[rVV10] SnGeMoSiO6 (space group R3): magnetization M = 0.20 Bohr magnetons per atom